Computed values

[r2SCAN molecular dynamics] α-quartz SiO2(0001) with 9.7 geminal silanols per nm², after 9.7 exchanges per nm² of OH for F, one impact of a neutral 50 eV Ar atom, incident along the normal, on a line that passes 1.19 Å from F 1.3 Å above the top and 1.39 Å from Si at the top, slab at 0 K (remark: one trajectory, not a mean): maximum F recoil energy in the slab = 10.42 eV